Calculated properties

Task: estimate the r2SCAN+rVV10 result for a free-standing (010) film of 5 cation layers cut from brookite (Pbca) TiO2 (indexed on a 9.2 × 5.4 × 5.1 Å cell, bare) (remark: not checked against measurements; these methods wrongly put other TiO2 phases below rutile).
Answer: energy relative to the bulk rutile (P42/mnm) phase 359.1 meV per cation and energy of the crystal that it was cut from relative to the bulk rutile (P42/mnm) phase -15.8 meV per cation